Simulation summary

We ran PBEsol on HSE06 geometries on Y on Zr's site next to Y on Zr's site in monoclinic ZrO2 (P21/c) (charge -1, spin 1/2, about C1 symmetry, nucleus: Zr with 7 O at 2.06 to 2.24 Å, 2.12 Å from the atom with the most spin) (remark: this charge is never the stable one; the isotropic part lacks core polarization) and found that its axial ⁹¹Zr hyperfine coupling b (A∥ = a + 2b) is 0.31 MHz.